Simulation summary

Ta$_3$Ba$_2$O$_9$ in P$\bar{3}$m1, no. 164; DFT-r2SCAN; current spin polarisation (positive for majority spin) 0.00 %; smallest principal plasma frequency 3.36 eV; maximum plasma frequency over all directions 3.41 eV; resistivity × mean free path (ρλ) 25.6 10⁻¹⁶ Ω m²; resistivity–mean free path product along the most favorable axis 25.4 10⁻¹⁶ Ω m²; worst-axis ρλ product 26.1 10⁻¹⁶ Ω m²